| Crystal | Symmetry | Method | Remark | ΔE_mix vs. Pmn21 BeSiP2 and Pmn21 BeSiAs2 [meV atom⁻¹] |
|---|---|---|---|---|
| Be2Si2As3P | #6 | LDA | doubtful: it includes the strain energy of another functional's geometry | 2.463 |